{"compound": "low-density a-InGaZnO4 (ρ = 5.53 g/cm³)", "system": "O atom (bonded to 2 Ga and 1 Zn; 3.69 Å from the defect) at interstitial H (charge -1; as H on metal; nearest metals Zn at 1.6 Å, Ga at 2.0 Å, Zn at 3.0 Å, Zn at 3.1 Å and In at 3.2 Å)", "method": "LAK on r2SCAN geometries", "remark": "such values missed their lab check; a learned potential made the glass; usually not the lowest form at this charge", "quadrupole coupling C_Q of ¹⁷O [MHz]": 3.71}